{"compound": "AcMg2Ag", "space_group": "Cmcm, #63", "method": "DFT-r2SCAN", "mean Bader basin volume V_Bader of Ac [Å^3]": 32.8, "mean Bader basin volume V_Bader of Mg [Å^3]": 15.2, "mean Bader basin volume V_Bader of Ag [Å^3]": 44.9}